monoclinic W2AgYO8 (space group C2/m) was studied in r2SCAN meta-GGA, where its Bader volume averaged over Ag sites equals 18.8 Å³, its Bader volume averaged over Y sites equals 12.0 Å³, its Bader volume averaged over W sites equals 9.0 Å³ and its Bader volume averaged over O sites equals 12.9 Å³.
tetragonal AlNbRu2 (space group P4/mmm) was studied in r2SCAN meta-GGA, where its Bader volume averaged over Ru sites equals 20.1 Å³, its Bader volume averaged over Nb sites equals 12.2 Å³ and its Bader volume averaged over Al sites equals 5.8 Å³.